When a Cl atom (in Cl4Ta; bonded to Ta) of reacted TaCl5 (split into Cl4Ta (on Al and N) and Cl (on Al)) on pristine AlN(10-10) (coverage 1.08 per nm²) is calculated with r2SCAN+rVV10 (remark: other products may be lower), the d_Cl-Ta is 2.33 angstrom and the height above the topmost non-hydrogen atom of the adsorbate-free surface is 3.8 angstrom.